DFT results

beta-Si3N4, arsenic substitutional on nitrogen, on N bonded to 3 Si at 1.74 Å on average, magnetization 1 μB per cell at charge -1 and 0 μB per cell at charge -2, not the lowest-energy form at charge -1
functional: HISS
remark: one charge is never the lowest (negative U); such values missed their lab check
E_em for electron capture at q = -1 (vertical, if radiative): 1.30 eV
vertical optical transition energy for electron ionization at q = -2: 3.35 eV
vertical emission energy for radiative capture of a hole by the defect in charge state -2: 3.28 eV
vertical hole photoionization energy of the defect in charge state -1: 5.32 eV

rutile (TiO2), palladium substitutional on titanium
functional: DD-RSH-CAM
remark: a charge may not be stable
emission FWHM at room temperature for electron capture in charge state 0: 0.75 eV

perovskite SrTiO3 with 1 Hf for Ti in 4 formula units, (110) film at -2% biaxial strain, space group P1, pseudocubic axes a ≤ b
functional: DFT (LDA)
remark: not checked against measurements; for one orientation of the dopants; omits the quantum motion that keeps real SrTiO3 non-polar; includes local shifts around the defects
mean polar off-centring of titanium along the a axis: 0.041 Å
average polar shift of Ti in the b direction: 0.034 Å
mean Ti polar displacement along the c axis: 0.001 Å

amorphous SiO2 with 4.1 OH/nm², methoxo(methyl)bis(methylcyclopentadienyl)hafnium adsorbed on a full inhibitor layer of acetic acid (bound by AcOH + OH* → C2H3O2* + H2O; 3.4 per nm²), less one molecule per cell,, surface cell area 1.45 nm², p = 10 Pa
functional: transition-state theory on rev-vdW-DF2//r2SCAN+rVV10
remark: not checked against measurements; one patch of a glass that a learned potential made; the slab has a lower form; with estimated vibrations
common logarithm of the fraction of sites occupied by the intact molecule at equilibrium at 250 °C, disregarding reactions: -6.4